DFT results

compound  space group  system  lab value  theory  calculated band gap [eV]
Hg2GaBi5  Cm  -  -  BEEF-vdW  0.00
hexagonal CrWZrC  P-6m2  on the lattice of ZrTaCrC  -  DFT (PBEsol)  0.00
rhombohedral COSe  R3m  +4.5% biaxial strain in the (10-10) plane  -  GLLB-SC  6.52
orthorhombic Cu7Pt2  Immm  -  -  HSE06 hybrid DFT  0.00
rhombohedral TiHfFeLiO6  R3  -  -  HSE06 hybrid DFT  3.82
monoclinic SiH2Br2  C2/c  -  -  r²SCANh  6.03
orthorhombic Al3CuPt4  Pmmm  at 1.5 GPa  -  HSE12s  0.00
tetragonal Au4TaMg3  P4/mmm  on the lattice of Mg3HfAu4  -  DFT-LDA  0.00
monoclinic VMgI4  P2/m  -  -  r²SCAN+D3(BJ)+SOC  1.97
TaWGe2Si2  C2/m  at 2.5 GPa  -  HSE06 hybrid DFT  0.00
orthorhombic AlScY2N4  Pmm2  -  -  HSE06 hybrid DFT  1.31
monoclinic C6H9N3S2  P21  -  -  DD-r²SCANH  4.01
ZnTe  P6422  -2% biaxial strain in the (10-10) plane  unstrained ZnTe (F-43m): band gap = 2.28 eV (298 K)  r²SCANh  1.40
monoclinic C6H2Cl4  P21/c  -  -  PBEsol+D3(BJ)  3.36
trigonal Ti2Mo2S3Te5  P3m1  -  -  HSE06 hybrid DFT  0.00
orthorhombic FeSnH  Pmma  -  -  DFT (PBEsol)  0.00
BaBiSbO6  P312  -  -  DD-r²SCANH  4.31
orthorhombic Sb2S3  -  +1.5% shear strain between [001] and [010]  unstrained Sb2S3 (antimonite, Pnma): band gap = 1.7 eV  r²SCAN+D3(BJ)  1.47
monoclinic Bi2Au2AgK2Fr  C2/m  -  -  HSE06 hybrid DFT  1.28
C10H9BrClNO2  P21  at 2 GPa  -  rVV10  3.60
triclinic C14H4F6N4  P-1  -  -  DD-RSH-CAM  5.08
monoclinic GaIn3PAs3  Cm  -  -  HSE06 hybrid DFT  0.67
Cu7Sb  Fm-3m  -  -  WC  0.00
trigonal Sn2HfS4Se2  P-3m1  -  -  DFT (PBEsol)  0.74
cubic CoFeVTi  F-43m  -  -  rVV10  0.00
orthorhombic Al2Pb2O5  Immm  -  -  DD-r²SCANH  4.03
cubic CaBa2SeO6  Fm-3m  -  -  DFT-LDA  1.79
β-cristobalite SiO2  I-42d  +6.75% shear strain between [100] and [001]  unstrained SiO2 (amorphous, fused silica): band gap = 9.0 eV (298 K)  revPBE0  8.27
tetragonal NaBrF  I4/mmm  -  -  B1WC  2.11
tetragonal Tl2PdBr4Cl2  I4/mmm  -  -  MVS  0.00
Pb2MnZnO2SeS  P3m1  -  -  HSE06 hybrid DFT  1.53
tetragonal Rb2O8IBr  I-4m2  -  -  DD-r²SCANH  7.11